At the MACE-MPA-0+D3(BJ) (machine-learned potential) level, a freestanding sheet of ordered W₀.₆Mo₀.₄SSe (Cm, monoclinic) (2 layers thick) shows a cleavage energy of 0.52 J/m2. According to PBEsol, a neutral scandium vacancy defect in Sc₂Pt₂In (P4/mbm, tetragonal) (30-atom cell, μi = μi(pure element)) has a formation energy of 3.58 eV. According to r2SCAN, Co substituting for Pt in FePtSb6 (C2/m) (1 in 4) has a lattice constant a of 13.03 Å, a lattice constant b of 9.207 Å, a lattice constant c of 9.211 Å, a mean distance from the doped site to its 6 nearest neighbours of 2.551 Å and a change in volume per atom of -0.929 %. At the r2SCAN+rVV10 level, Ag substituting for Sb in SnSb2Te4 (R-3m) (1 in 8) shows a theoretical widest gap near the Fermi level of 0.474 eV and a theoretical gap between filled and empty levels of 0.000 eV. At the r2SCAN level, Cu substituting for Ir (next to 1 Cr and 11 Ir) in CrIr8 (I4/mmm) (1 in 24) shows a substitution energy of 0.69 eV. At the WC level, a neutral interstitial oxygen atom in RbNaSe (P4/nmm, tetragonal) (24-atom cell, μi = μi(pure element)) (remark: doubtful: it includes the strain energy of another functional's geometry) shows a formation energy of -0.88 eV. According to HISS, In₆GaBi₂ (110) (C2/m, monoclinic) (9.3 Å slab) (remark: doubtful: it includes the strain energy of another functional's geometry) has a surface energy of 0.34 J/m2. According to HSE06, arsenic-site silicon in Ca₄AsS₂Cl (I4/mmm, tetragonal) (sublattice concentration 1/4) (remark: doubtful) has a theoretical widest gap near the Fermi level of 0.777 eV. At the HSE06 level, BaZn₂Sb₂ (11-20) (P-3m1, trigonal) (6.8 Å slab) shows a theoretical smallest direct gap of 1.247 eV. At the HSE06 level, barium-site potassium in Ba₃SrAs (R-3m, rhombohedral) (sublattice concentration 1/21) shows a density of states within about 0.4 eV of the Fermi level of 0.869 states/eV per atom. According to HSE06, Li₃Ba₂NbN₄ (001) (C2/c, monoclinic) (14.3 Å slab) has an electron affinity of 1.09 eV. As measured, undoped CdSnO3 (ilmenite, R-3) has a band gap of 3.07 eV. According to LDA, Ag substituting for Sn in ilmenite CdSnO3 (R-3) (25% Ag) (remark: doubtful) has a theoretical widest gap near the Fermi level of 0.333 eV. According to PBEsol+U, americium-site yttrium in a sheet of americium(III) oxybromide (25% Y doping) has a net spin moment of the cell of 18 μB and a largest spin moment on one atom of 5.317 μB. According to r2SCAN, nickel-site cobalt in ZrNi₂In₅ (C2/m, monoclinic) (sublattice concentration 1/8) has a lattice constant a of 6.126 Å, a lattice constant b of 6.125 Å, a lattice constant c of 8.529 Å, a mean distance from the doped site to its 12 nearest neighbours of 2.818 Å and a change in volume per atom of -0.052 %. At the PBEsol level, MnFeCoNi (I-4m2, tetragonal) shows a density of states within about 0.2 eV of the Fermi level of 1.153 states/eV per atom, a mean Fermi velocity of 2.517 10⁵ m/s, a spin polarisation near the Fermi level of 37.18 % and a largest spin moment on one atom of 1.912 μB. According to PBEsol, BaZnAlSi₂ (100) (I-4m2, tetragonal) (6.7 Å slab) has a work function of 3.49 eV. According to SevenNet-l3i5 (machine-learned potential), neutral interstitial yttrium in YH₂Cl (P6/mmm, hexagonal) (32-atom cell, μi = μi(pure element)) has a formation energy of -0.35 eV. According to r2SCAN+D4, In₃N₂P (100) (Imm2, orthorhombic) (7.4 Å slab) has an ionization potential of 5.29 eV. According to HSE06, gallium-site tin in CaRh₂GaSi (I4mm, tetragonal) (sublattice concentration 1/5) has a substitution energy of 0.45 eV. At the TASK level, oxygen-site sulfur (3-fold site) in antarcticite (CaH₁₂O₆Cl₂) (sublattice concentration 1/12) shows a theoretical widest gap near the Fermi level of 6.840 eV and a theoretical gap between filled and empty levels of 6.840 eV. According to rev-vdW-DF2, NbNi5 (F-43m) has a density of states within about 0.4 eV of the Fermi level of 0.986 states/eV per atom. According to rev-vdW-DF2, Ga2SbS4 (I4/m) (remark: doubtful: it includes the strain energy of another functional's geometry) has a formation energy of -0.52 eV/atom. At the rVV10 level, a neutral tellurium vacancy defect (3-fold site) in Sn₂Te₃ (R-3m, rhombohedral) (35-atom supercell, Sn-rich conditions) shows a formation energy of 0.38 eV. According to r2SCAN, Ti₃Cu₂Ga (110) (P4/mmm, tetragonal) (7.9 Å slab) has a work function of 3.99 eV.